| crystal | space group | system | theory | remark | result |
|---|---|---|---|---|---|
| Pb₃SSe₂ | P-3m1 | biaxially strained by +1.5% in the (0001) plane | DFT-LDA | - | E(ε) − E(0) 3.138 meV/atom; avg. in-plane stress (+ = tension) 1.263 GPa |
| Al₂LaO₆Sc | P4/mmm | 6 GPa | r2SCAN+rVV10 | - | average electron effective mass 0.78 m_e |
| F₆MnRb₂ | P6₃mc | spin polarisation off | r2SCAN+rVV10 | doubtful: it includes the strain energy of another functional's geometry | energy relative to the FM-initialized state 3048 meV per Mn atom |
| chlorothiazide (C₇H₆ClN₃O₄S₂) | P1 | biaxially strained by +1.5% in the (001) plane | HSE06+D3 | - | calculated minimum direct band gap 4.614 eV |
| ZnCd4Se2Te3 | Cm | - | mBEEF | - | calculated minimum direct band gap 0.899 eV |
| OSn | I4/m | biaxially strained by -1.2% in the (100) plane | rev-vdW-DF2 | doubtful | average electron effective mass 0.60 m_e |
| Cu₇Pd₃ | C2/m | - | DFT-LDA | doubtful: it includes the strain energy of another functional's geometry | heat of formation -0.06 eV per atom |
| AgCu₂Ru₅ | Cm | - | r2SCAN meta-GGA | - | crystal density 11.35 g/cm³; avg. NN distance rNN 2.552 Å; a-axis length 9.050 Å; b 2.697 Å; c lattice constant 9.134 Å; lattice angle β of the conventional cell 103.6 deg |
| Cd₇SeTe₇Zn | Pmm2 | - | HSE06 hybrid DFT | - | V/N 33.7 A^3/atom |
| A15 AuV₃ | - | - | r2SCAN meta-GGA | - | heat of formation -0.07 eV per atom |
| C₁₀H₁₀F₆ClN₂P | C2/m | under +4.5% shear between [100] and [010] | r2SCAN+rVV10 | doubtful | harmonic average of the effective mass of holes over crystal directions 6.899 m_e |
| AmBr₃ | P6₃/m | - | DFT (PBEsol) | - | bulk modulus B 31 GPa |
| W3SiC | Cmcm | - | PET-OMAD-S (machine-learned potential) | - | Hill shear modulus 81.52 GPa; E_Hill 222.0 GPa; VRH Poisson's ratio 0.362; longitudinal acoustic velocity (polycrystalline average) 4.981 km s⁻¹; vt (polycrystal) 2.319 km s⁻¹; Debye temperature derived from elastic moduli 331.0 K |
| MoAu3Te4 | P-43m | - | mBEEF | - | V/N 30.7 A^3/atom |
| BiBrCaSe₂ | C2/m | biaxially strained by +1.5% in the (001) plane | r2SCAN meta-GGA | - | harmonic average of the effective mass of holes over crystal directions 3.102 m_e; E(ε) − E(0) 2.566 meV/atom; avg. in-plane stress (+ = tension) 0.920 GPa |
| Pb₅Se₄Te₄Zn₃ | Cm | fixed Zn₃Hg₅Se₄Te₄ cell | HSE06 hybrid DFT | - | calculated energy band gap 0.87 eV |
| C₁₀H₈N₂S | P-1 | 4.5 GPa | HSE06+D3(BJ) | - | average electron effective mass 2.31 m_e |
| GaGeMn₁₆ | C2/m | - | PET-OMat-S (machine-learned potential) | - | lowest zone-center optical phonon frequency (negative if imaginary) -50.04 cm^-1 |
| IrRh6In | P4/mmm | -1.5% uniaxial strain along [001] | r2SCAN meta-GGA | - | a-axis length 3.877 Å; c lattice constant 7.687 Å; crystal density 13.29 g/cm³; avg. NN distance rNN 2.684 Å; shortest Ir–X distance (X in the first shell) 2.665 Å; distance from Ir to its farthest first-shell neighbor 2.741 Å |
| CCrN₂Nb₂ | I4/mmm | - | DFT (PBEsol) | - | V/N 10.2 A^3/atom |
| AlB₂InN₄ | P3m1 | - | DFT (PBEsol) | - | extinction coefficient κ (λ = 193 nm) 0.806 |
| CSe₂ | P4₂/mnm | under +2.25% shear between [110] and [001] | PBEsol+D3 | - | average electron effective mass 0.82 m_e |
| Ag₅Zr | P4/mmm | - | DFT (PBEsol) | - | heat of formation -0.03 eV per atom |
| AlCaGaPd₅ | Fmm2 | - | PET-OMAD-S (machine-learned potential) | - | V/N 15.4 A^3/atom |
| ScNbO4 | P-4m2 | - | SCAN+rVV10 | - | V/N 10.5 A^3/atom |
| In₇Te | Fm-3m | under uniaxial strain of +1.6% in the [111] direction | HSE06 hybrid DFT | doubtful | N(E) within ~0.2 eV of EF 0.395 states/eV per atom |
| PbSSeZn | R3m | 0.5 GPa | r2SCAN+rVV10 | - | a-axis length 3.941 Å; c lattice constant 71.96 Å; crystal density 5.923 g/cm³; avg. NN distance rNN 2.529 Å; shortest Se–X distance (X in the first shell) 2.404 Å; distance from Se to its farthest first-shell neighbor 2.806 Å |
| Mn2Ni4PtPd | Pmmm | +2.25% biaxial strain in the (001) plane, other dimensions held | HSE06 hybrid DFT | - | N(E) within ~0.2 eV of EF 0.267 states/eV per atom; spin polarization near the Fermi level -25.95 %; maximum local spin moment 4.319 μ_B; E(ε) − E(0) 9.059 meV/atom; avg. in-plane stress (+ = tension) 4.193 GPa |
| Al₅Cu₂Ni₂Rh | P4mm | biaxially strained by +1% in the (001) plane | r2SCAN meta-GGA | - | N(E) within ~0.2 eV of EF 0.348 states/eV per atom; avg. in-plane stress (+ = tension) 1.783 GPa |
| In₃La₃S₄Se₂ | P1 | - | PET-OMAD-S (machine-learned potential) | - | lowest zone-center optical phonon frequency (negative if imaginary) 37.91 cm^-1 |
| InPd₇ | I4/mmm | uniaxial strain ∥ [001]: -4.5%, transverse dimensions constant | MS-B86bl | - | N(E) within ~0.2 eV of EF 1.190 states/eV per atom |
| CoNi₄ | I4/m | - | HSE06 hybrid DFT | - | calculated energy band gap 0.00 eV |